- C (Fd-3m), Sn on C's site next to interstitial C, in its lowest form at each charge: DFT-r2SCAN (remark: depends on the cell's size) minimum principal component of the elastic dipole tensor, charge state +1, Fermi level at the valence band maximum (positive for expansion) 53.2 eV, median eigenvalue of Pij for q = +1 and EF = Ev (positive = lattice expansion) 65.1 eV, elastic dipole tensor, max. principal value (q = +1, EF at VBM, > 0 for expansion) 109.0 eV
- interstitial H near the orthorhombic Hf0.5Zr0.5O2(100)/amorphous Al2O3 interface, host a-Al2O3, depth from interface 1: 3.5 Å, bonded neighbors: 1 O at q = +1, 2 Al at q = -1: DFT-HSE06 (remark: one site in one model; one charge is only metastable; its depth differs with its charge; this method missed its lab check; includes rebonding) ε_vert(0 → +1) − E_VBM(orthorhombic Hf0.5Zr0.5O2) 0.64 eV, Franck-Condon relaxation energy in charge state +1 after the vertical transition from 0 5.13 eV, configuration coordinate displacement ΔQ for the +1/0 transition 8.2 amu^½ Å
- reaction Ru(chd)(CO)3* → Ru(chd)(CO)2* + CO* on Al-terminated RuAl(100) precovered with 1.2 chd per nm², 1.61 nm² cell, chd: 1,3-cyclohexadiene: RPBE//rev-vdW-DF2 (remark: the saddle has no imaginary mode on a rigid slab; DFT didn't follow the whole path; the reactant is unbound in this method, so this means little) forward activation barrier from the adsorbed reactant 1.24 eV
- hydroxylated monoclinic HfO2(-111), with 2.3 terminal OH and 2.3 bridging OH per nm², C atom (bonded to 3 H and C; one of 4 alike) of intact adsorbed SiH2(NEt2)2, coverage 0.57 per nm²: PBEsol ΔSCF on r2SCAN+rVV10 geometries (remark: not checked against measurements) C 1s CLS referenced to C bonded to 3 H and C in the free SiH2(NEt2)2 molecule -0.75 eV
- Al2O3/Si(001) interface, O atom (bonded to 3 Al at 1.76 to 1.99 Å; 2.4 Å from the defect's centre; 5.1 Å into the amorphous Al2O3 from the interface) at an O vacancy (charge 0; 6.7 Å into the amorphous Al2O3 from the interface) in a stack: r2SCAN ΔSCF on HSE06 geometries (remark: atoms' shifts narrowly missed their lab check; one small model of the interface; includes a wider rearrangement of the stack) O 1s chemical shift from the average binding energy in the bulk-like region of the amorphous Al2O3 in the absence of the defect -0.51 eV
- Re atom dissolved interstitially in amorphous Ni50Zr50, initial guess: largest voids, structure relaxed, mean across sites: DFT-r2SCAN (remark: not checked against measurements; a learned potential made the glass) solution energy relative to bulk Re 0.45 eV
- adsorbate-free Cu(100), Si atom (in SiH2; bonded to 2 H, and to 4 Cu of the surface) of reacted SiH2I2 (split into SiH2 (on Cu) and 2 × I (on Cu)), coverage = 0.99/nm2: RPBE ΔSCF on r2SCAN+rVV10 geometries (remark: not checked against measurements; other products may be lower) work-function-corrected Si 2p3/2 BE shift (adsorbate-free surface Φ added) relative to Si coordinated by 2 H and 2 I in gas-phase SiH2I2 -4.32 eV
- MgO (Fm-3m), N on O's site next to Ti on Mg's site, charge +2, spin 1/2, about C2v symmetry, nucleus: N with 1 Ti at 2.00 Å and 5 Mg at 2.18 to 2.25 Å, part of the defect and with the most spin: DFT-HSE06 nitrogen-14 hyperfine interaction tensor eigenvalue closest to zero -20.9 MHz, intermediate-magnitude principal value of the ¹⁴N hyperfine tensor -21.5 MHz, ¹⁴N hyperfine A-tensor eigenvalue with the largest absolute value 81.2 MHz, part of the ¹⁴N hyperfine constant a_iso due to core-electron spin polarization -34.8 MHz
- the product complex of the gas-phase ligand exchange Cu(iPr-amd) + BCl3 → CuCl + BCl2N(C(CH3)(NCH(CH3)2))(CH(CH3)2), singlet; iPr-amd: N,N'-diisopropylacetamidinate: r2SCAN-D4//ωB97X-D3(BJ) (remark: not checked against measurements) enthalpy relative to the separated reactants at 298 K -288.3 kJ mol⁻¹
- scission of surface-bound CC(O)CHC(O)O into surface-bound OC(O)CHCO and a carbon adatom on Pt(111): harmonic transition-state theory on optB88-vdW//rev-vdW-DF2 (remark: the same calculation in rev-vdW-DF2 missed its lab check on barriers) log10 k_fwd (s⁻¹) at 200 °C 6.8, log10 k_fwd (s⁻¹) at 300 °C 8.0, log10 k_fwd (s⁻¹) at 400 °C 8.8, log10 of the backward rate constant in site⁻¹ s⁻¹ at 300 °C and unit coverages 3.3
- Sr4Zr3O10 (Ruddlesden-Popper), (001)-oriented film under -2% biaxial strain, space group P21/c: DFT (LDA) (remark: not checked against measurements; the Ruddlesden-Popper cell can't hold tilts that may lower it) strain energy E_strain relative to the zero-stress cell 144.0 meV per formula unit, average biaxial stress (+ tensile, − compressive) -4.6 GPa
- Ta (Im-3m), P trapped at a vacancy, vacancies in equilibrium, under 1 bar each of PH3 and H2, if no compound forms: RPBE on rescaled r2SCAN geometries (remark: not checked against measurements; beyond the dilute limit, so only a formal value) log₁₀ solubility of P (P/host atomic ratio) at 100 °C 5.4, log₁₀ solubility of P (P/host atomic ratio) at 400 °C 3.8, log₁₀ solubility of P (P/host atomic ratio) at 800 °C 3.2
- cristobalite-like GeSe2 (I-42d, #122), interstitial tantalum atom (Ta_i): DFT-HSE06 (remark: a lower state may be missing; a charge may not be stable; this method missed its lab check on levels) no-phonon line energy for hole trapping by the defect in charge state 0 1.32 eV, structural relaxation energy after a defect of charge 0 captures a hole 0.34 eV, vertical emission energy for radiative hole capture by the 0 state 0.97 eV, emission FWHM at 300 K for hole capture in charge state 0 0.32 eV
- HfZrO4 (Pc), F on O's site next to La on Hf's site, polar orthorhombic phase, Hf and Zr in alternate (001) planes, charge -1, spin 1/2, on the O site with 1 Hf and 2 Zr at a mean 2.11 Å, about C1 symmetry, nucleus: La with 7 O at 2.21 to 2.82 Å and 1 F at 2.44 Å, part of the defect, 3.83 Å from the atom with the most spin: r2SCAN on HSE06 geometries (remark: hardly checked against measurements for such a metal; the isotropic part lacks core polarization) isotropic hyperfine constant a_iso of ¹³⁹La 0.08 MHz, anisotropic ¹³⁹La hyperfine coupling constant b (A∥ = a + 2b) 0.47 MHz
- amorphous indium gallium zinc oxide with an atomic ratio of In:Ga:Zn = 2:3:1, O atom (bonded to 2 In and 1 Zn at 1.96 to 2.15 Å), pristine structure from quench run 3: DFT-r2SCAN (remark: such values missed their lab check; a learned potential made the glass; the sign means little, as η is near 1) electric quadrupole coupling constant C_Q of the O-17 nucleus 2.84 MHz, asymmetry parameter η of the electric field gradient tensor 0.90
- Ru (P63/mmc, #194), ordered W-for-Ru substitution (1 per 16 Ru sites), neutral Ru15W supercell, space group P-6m2, uniaxial tension along [0001], all other stress components relaxed: DFT-r2SCAN (remark: not checked against measurements; earlier instabilities weren't tested; the pure host has one before its peak; too small to tell from the k-mesh's error) relative change in ideal tensile strength (ITS) compared with the undoped material 1.8 %
- Si(100) p(2×2) with buckled dimers and no adsorbates, reaction Si2Cl6 → SiCl3* + SiCl3* (dissociative adsorption; SiCl3 = trichlorosilyl), cell area 1.18 nm²: r2SCAN+rVV10 reaction-induced change in the cell's outward surface dipole, with any gaseous byproduct removed, relative to the surface before the step -0.12 e Å
- amorphous In-Zn-O with In:Zn = 1:5, O atom (bonded to 4 Zn; 3.55 Å from the defect) at an O vacancy (charge +2; the missing O was bonded to 1 In and 3 Zn; nearest metals Zn at 2.4 Å, Zn at 2.5 Å, Zn at 2.7 Å, Zn at 3.1 Å and In at 3.1 Å): DFT-r2SCAN (remark: such values missed their lab check; a learned potential made the glass; includes a lasting rearrangement of the glass) electric quadrupole coupling constant C_Q of the O-17 nucleus 1.66 MHz, asymmetry parameter η of the electric field gradient tensor 0.38
- tetragonal SiO2 (P41212, #92), α-cristobalite structure, tension along [110] under uniaxial stress: DFT-r2SCAN (remark: the structure may change to another form before the highest stress; past the first instability in r2SCAN) ε_trans (⊥ load, ⊥ [001]) at ε_axial = +15% 1.5 %, ε_trans (⊥ load, ⊥ [001]) at ε_axial = +15.3% 1.5 %, ε_trans (⊥ load, ⊥ [001]) at ε_axial = +15.6% 1.3 %, ε_trans (⊥ load, ⊥ [001]) at ε_axial = +16.2% 1.0 %, ε_trans (⊥ load, ⊥ [001]) at ε_axial = +17.5% 0.6 %, ε_trans (⊥ load, ⊥ [001]) at ε_axial = +20% -0.1 %
- Al7BN8 (Cm), Ni on Al's site, an ordered alloy, on the 4b site with 4 N neighbours at a mean 1.90 Å, in the growth that favours it most, with chemical potentials relative to the elements of 0 eV for Ni and -2.23 eV for Al: r2SCAN with HSE06 band edges (remark: the host itself is unstable; the chemical potentials are unsure; an unsure finite-size correction; not checked against measurements) charge-state +3 formation energy (EF at the VB maximum) -0.04 eV, charge-state -3 formation energy (EF at the VB maximum) 13.52 eV
- scission of surface-bound CHCCHC into surface-bound CHCCH and a carbon adatom on Rh(100): harmonic transition-state theory on rev-vdW-DF2 (remark: this method missed its lab check on barriers) log10 k_fwd (s⁻¹) at 200 °C 4.8, log10 k_fwd (s⁻¹) at 300 °C 6.3, log10 k_fwd (s⁻¹) at 400 °C 7.3, log10 of the backward rate constant in site⁻¹ s⁻¹ at 300 °C and unit coverages 2.6
- amorphous SiO2 with one OH group to six Si (modelled as Si36O75H6), reaction Si-OH + H2S → Si-SH + H2O of one molecule with one Si-OH bond, at one 1.62 Å bond picked as typical, with the attacked Si bonded to 4 O, and the leaving O to 1 H and 1 Si at an angle of 114° to the bond: r2SCAN on r2SCAN+rVV10 geometries (remark: not checked against measurements; the glass is a bond-switching model) initial-state energy (molecule next to the bond) referenced to the free gas and the bare glass -0.18 eV
- bilayer of PtSSe (Se-Pt-S from the bottom) on H-MoTe2 sliding from AbA BaC to AbA CbA stacking, atomic planes listed from the bottom, A/B/C for anions, layers strained to share one in-plane unit cell: rev-vdW-DF2 (remark: not checked against measurements) lattice parameter 3.573 Å, change in the electrostatic potential offset (upper vacuum plateau minus lower) -33.4 mV, out-of-plane 2D switchable polarisation (magnitude of ΔPz/2) 0.148 pC/m
- N vacancy with added O near the HfO2/GaN(0001) interface, interface 1 (HfO2 on Ga-polar GaN(0001)), 1.5 Å into the GaN: DFT-HSE06 (remark: one site in one model; the defect moves or rebonds away from this site; includes a wider rearrangement of the stack; not checked against measurements) energy of reaction for passivation, with the atomic chemical potential fixed by O2 molecules and EF at the centre of the GaN band gap (negative if energy is released) -3.06 eV, passivation reaction energy (negative if exothermic) from H2O, releasing H2 (Fermi level at mid-gap of GaN) -0.45 eV